DFT results

[HSE12s] Au8CuAgIn2 (Pmmm, orthorhombic), 1 + 1 superlattice: average volume per atom = 18 Å3/atom